First-principles data

transition-state theory on r2SCAN+rVV10 run on H/Si(110) (1 H on each first-layer Si), reaction Si-H* + aniline → Si-NHPh* + H2, 1.25 nm² slab cell, gas phase at 10 Pa (remark: this method missed its lab check on sticking probabilities; with estimated vibrations) finished: log10 of the net rate per site in s⁻¹ at 150 °C, ignoring competing reactions = -20.7, log10 of the net rate per site in s⁻¹ at 250 °C, ignoring competing reactions = -16.9, log10 of the net rate per site in s⁻¹ at 350 °C, ignoring competing reactions = -14.4, log10 of the net rate per site in s⁻¹ at 450 °C, ignoring competing reactions = -12.5
transition-state theory on rev-vdW-DF2//r2SCAN+rVV10 run on amorphous Al2O3 surface bearing 7.2 OH groups per nm², reaction O-H* + HfCl4 → O-HfCl3* + HCl at a full inhibitor layer of acetylacetone (enol) (bound by Hacac + OH* → C5H7O2* + H2O; 3.6 per nm²), 1.11 nm² slab cell, gas phase at 10 Pa (remark: not checked against measurements; one patch of a glass that a learned potential made; the slab has a lower form; with estimated vibrations) finished: log10 of the net rate per site in s⁻¹ at 150 °C, ignoring competing reactions = -14.7, log10 of the net rate per site in s⁻¹ at 250 °C, ignoring competing reactions = -9.7, log10 of the net rate per site in s⁻¹ at 350 °C, ignoring competing reactions = -7.9